Calculated properties

According to BEEF-vdW on rescaled rev-vdW-DF2 geometries, a single niobium atom substituted into the titanium lattice 4.5 Å beneath the (0001) face (remark: the same calculation in rev-vdW-DF2 missed its lab check on pure metals; magnetic, but relaxed without spin) has a ΔE_sub (Nb from Nb(s), Ti to Ti(s)) of 0.32 eV.
At the DD-r²SCAN level, a zinc dopant on a boron site in zinc-blende BN (spin magnetic moments of 2 and 1 μB in charge states +1 and 0, respectively) shows a (0/+) level relative to the valence band maximum of 0.45 eV and a (0/+) level's depth below the conduction band minimum of 6.23 eV.
According to PW6B95-D3(BJ)//ωB97X-D3(BJ) (ωB97X-V for some structures), the gas-phase silylation reaction MoBr4 + SiHCl3 → Mo(SiCl3)Br3 + HBr (remark: not checked against measurements) has a transition-state enthalpy relative to the separated reactants at 298 K for the triplet pathway of 132.5 kJ/mol.
At the r²SCAN+rVV10//rev-vdW-DF2 level, the TiSi2(131) surface step CH3CHCH3(ad) → CH3CHCH2(ad) + H(ad) (Strukturbericht C54, Si/Ti-terminated, cell edges a < b < c) (remark: the same calculation in rev-vdW-DF2 missed its lab check) shows an activation barrier relative to the adsorbed reactant of 0.80 eV.
At the r²SCAN + one-dimensional multiphonon theory with HSE06 coupling level, a nickel dopant on a gallium site (Ni_Ga) in GaP (gallium phosphide) (spin magnetic moments of 2 and 1 μB in charge states -1 and -2, respectively) (remark: from an extrapolated curve; other routes probably dominate; such values missed their lab check badly, and real capture can be far faster) shows a σn(T = 300 K) for direct multiphonon capture of an electron at a defect of charge -1 of 6.1e-20 cm².
At the DD-PBE0 on HSE06 geometries level, a cadmium dopant on a silicon site (Cd_Si) in alpha-quartz SiO2 in P3221 (charge +2, spin 2, about C2 symmetry, nucleus: Cd with 4 O at 2.12 to 2.13 Å, part of the defect, 2.12 Å from the atom with the most spin) (remark: a lower, rearranged state exists; the ground state is unsure) shows an integrated spin magnetization in the atom's Voronoi volume of 0.003 electrons.
At the HSE level, a magnesium dopant on an aluminum site paired with a magnesium dopant on an aluminum site (Mg_Al–Mg_Al) in theta-Al2O3 (charge +1, spin 3/2, on the Al site with 4 O at a mean 1.77 Å and the Al site with 6 O at a mean 1.93 Å, about C1 symmetry, nucleus: O with 3 Al at 1.79 to 1.97 Å, 4.74 Å from the atom with the most spin) shows a ¹⁷O principal hyperfine coupling constant (smallest in magnitude) of -1.96 MHz, a ¹⁷O HFC principal value Aii (second largest in magnitude) of -2.02 MHz, an oxygen-17 hyperfine interaction tensor eigenvalue farthest from zero of -51.9 MHz and a core-polarization contribution to the ¹⁷O isotropic hyperfine coupling constant of 13.9 MHz.
At the optB88-vdW//rev-vdW-DF2 level, cyclo[C(CHCH3)CHCHCHCH]_ad + O_ad → cyclo[C(CHCH2)CHCHCHCH]_ad + OH_ad on the (100) surface of Rh (remark: the same calculation in rev-vdW-DF2 missed its lab check; a lower path, on which other bonds change too, may exist) shows an activation energy relative to the separately adsorbed reactants of 1.00 eV.